First-principles data

formula & case & functional & remark & result \\
\hline
a rearranged form of fluorinated hexagonal La2O3(0001), with F, after adsorbing 1.7 HF per nm² & 1.20 nm² cell & rev-vdW-DF2//r2SCAN+rVV10 & a rebuilt layer, which a real surface needn't reach & vacuum-level shift ΔE_vac from the unmodified surface, with the slab-interior potential as reference 0.06 eV \\
AlN(0001) at an F coverage of 3/4 relative to the outermost Al atoms & recoil ejection of AlF from the surface, single trajectory, recoil energy 13.59 eV, whole AlF group kicked along the outward surface normal, 3 Al–N bonds to the surface, group's Al atom 1.67 Å below the topmost atom, 1.00 nm² cell, 0 K & r2SCAN molecular dynamics & - & attractive force drawing AlF back to the surface after 7.2 fs 5.21 eV/Å; attractive force drawing AlF back to the surface after 14.85 fs 6.77 eV/Å; attractive force drawing AlF back to the surface after 23.82 fs 6.47 eV/Å; attractive force drawing AlF back to the surface after 36.22 fs 5.20 eV/Å; attractive force drawing AlF back to the surface after 55.01 fs 1.24 eV/Å; attractive force drawing AlF back to the surface after 77.46 fs 0.05 eV/Å \\
clean Re(0001) single-crystal surface & ordered monolayer of the carboxylic acid C11H5F17O2 (R-COOH → RCOO* + ½ H2, R = 1H,1H,2H,2H-perfluorodecyl), 3.81 × 10¹⁴ molecules/cm², 1 per cell & r2SCAN+rVV10 on rev-vdW-DF2 geometries & not checked against measurements & ΔE_rxn per molecule (vs uncoated surface + gas, negative if favourable) -2.45 eV; WF of the uncoated surface 5.19 eV \\
amorphous Ga-Zn oxide (Ga:Zn = 2:1) & Ga atom (bonded to 4 O; 3.34 Å from the defect) at an O vacancy holding one H (charge -1; as H on metal; the missing O was bonded to 2 Ga and 2 Zn; nearest metals Ga at 1.6 Å, Ga at 2.1 Å, Zn at 2.4 Å, Zn at 3.3 Å and Zn at 3.4 Å) & HSE06 on r2SCAN geometries & such values missed their lab check; a learned potential made the glass; metals trap two of the electrons; includes a lasting rearrangement of the glass & ⁷¹Ga quadrupole coupling C_Q (eQV_zz/h) 12.7 MHz \\